r²SCAN run on Ba3CuIn2 (C2/c) finished: field gradient Vzz (Cu) = -5.84 ×10²¹ V/m², field gradient's asymmetry (Cu) = 0.23, quadrupole coupling size (Cu) = 31.1 MHz, highest NQR line (Cu) = 15.7 MHz, field gradient Vzz (In) = -6.69 ×10²¹ V/m², field gradient's asymmetry (In) = 0.96
r²SCAN run on CaCoN (P4_2/mmc) finished: field gradient Vzz (Ca) = -2.57 ×10²¹ V/m², field gradient's asymmetry (Ca) = 0.00, quadrupole coupling size (Ca) = 2.54 MHz, highest NQR line (Ca) = 0.544 MHz, field gradient Vzz (Co) = 1.08 ×10²¹ V/m², field gradient's asymmetry (Co) = 0.50
r²SCAN run on Nb4InC2S (P-6m2) finished: field gradient Vzz (In) = -22.3 ×10²¹ V/m², field gradient's asymmetry (In) = 0.00, quadrupole coupling size (In) = 416 MHz, highest NQR line (In) = 69.3 MHz, field gradient Vzz (C) = 0.35 ×10²¹ V/m², field gradient's asymmetry (C) = 0.00
r²SCAN+U run on FePtSbO6 (P-31c) finished: field gradient Vzz (Fe) = -0.24 ×10²¹ V/m², field gradient's asymmetry (Fe) = 0.00, field gradient Vzz (Sb) = 5.93 ×10²¹ V/m², field gradient's asymmetry (Sb) = 0.00, quadrupole coupling size (Sb) = 77.9 MHz, highest NQR line (Sb) = 23.4 MHz
r²SCAN run on Ru2TiAl (P4/mmm) finished: field gradient Vzz (Ru) = -2.21 ×10²¹ V/m², field gradient's asymmetry (Ru) = 0.00, quadrupole coupling size (Ru) = 24.5 MHz, highest NQR line (Ru) = 7.36 MHz, field gradient Vzz (Ti) = 0.23 ×10²¹ V/m², field gradient's asymmetry (Ti) = 0.00
r²SCAN run on NaTl2GdF6 (I4/m) finished: field gradient Vzz (Gd) = 0.32 ×10²¹ V/m², field gradient's asymmetry (Gd) = 0.00, quadrupole coupling size (Gd) = 9.73 MHz, highest NQR line (Gd) = 4.87 MHz
r²SCAN run on La2Fe5C4 (Fmmm) finished: field gradient Vzz (La) = -19.2 ×10²¹ V/m², field gradient's asymmetry (La) = 0.80, quadrupole coupling size (La) = 95.5 MHz, highest NQR line (La) = 19.0 MHz, field gradient Vzz (C) = 0.75 ×10²¹ V/m², field gradient's asymmetry (C) = 0.16
r²SCAN+U run on BaV3O8 (P-1) finished: field gradient Vzz (Ba) = 5.86 ×10²¹ V/m², field gradient's asymmetry (Ba) = 0.24, quadrupole coupling size (Ba) = 33.5 MHz, highest NQR line (Ba) = 16.9 MHz
r²SCAN run on SrY3Ru (P6_3/mmc) finished: field gradient Vzz (Ru) = -9.97 ×10²¹ V/m², field gradient's asymmetry (Ru) = 0.00, quadrupole coupling size (Ru) = 111 MHz, highest NQR line (Ru) = 33.3 MHz
r²SCAN run on K3CaMg2H9 (P-3m1) finished: field gradient Vzz (Ca) = -0.42 ×10²¹ V/m², field gradient's asymmetry (Ca) = 0.00, quadrupole coupling size (Ca) = 0.419 MHz, highest NQR line (Ca) = 0.090 MHz, field gradient Vzz (Mg) = 0.075 ×10²¹ V/m², field gradient's asymmetry (Mg) = 0.00
r²SCAN run on SrCaZn2 (Pmc21) finished: field gradient Vzz (Sr) = -4.24 ×10²¹ V/m², field gradient's asymmetry (Sr) = 0.71, quadrupole coupling size (Sr) = 31.3 MHz, highest NQR line (Sr) = 4.99 MHz, field gradient Vzz (Ca) = 2.12 ×10²¹ V/m², field gradient's asymmetry (Ca) = 0.82
r²SCAN+rVV10 run on Tl5NbS4Cl2 (Amm2) finished: field gradient Vzz (Nb) = 0.79 ×10²¹ V/m², field gradient's asymmetry (Nb) = 0.19, quadrupole coupling size (Nb) = 6.13 MHz, highest NQR line (Nb) = 1.02 MHz, field gradient Vzz (Cl) = -2.81 ×10²¹ V/m², field gradient's asymmetry (Cl) = 0.38
r²SCAN run on Na2Cu2ZrSe4 (C2/m) finished: field gradient Vzz (Na) = 0.35 ×10²¹ V/m², field gradient's asymmetry (Na) = 0.93, quadrupole coupling size (Na) = 0.868 MHz, highest NQR line (Na) = 0.493 MHz, field gradient Vzz (Cu) = 1.56 ×10²¹ V/m², field gradient's asymmetry (Cu) = 0.43
r²SCAN run on YIr3Si7 (R-3c) finished: field gradient Vzz (Y) = 3.20 ×10²¹ V/m², field gradient's asymmetry (Y) = 0.00
r²SCAN run on La2AuGa (P4/mmm) finished: field gradient Vzz (La) = -2.21 ×10²¹ V/m², field gradient's asymmetry (La) = 0.00, quadrupole coupling size (La) = 11.0 MHz, highest NQR line (La) = 2.36 MHz, field gradient Vzz (Ga) = -4.65 ×10²¹ V/m², field gradient's asymmetry (Ga) = 0.00
r²SCAN run on K6CdF8 (Fm-3m) finished: field gradient Vzz (K) = 1.85 ×10²¹ V/m², field gradient's asymmetry (K) = 0.69, quadrupole coupling size (K) = 2.70 MHz, highest NQR line (K) = 1.45 MHz, field gradient Vzz (Cd) = 0.00 ×10²¹ V/m²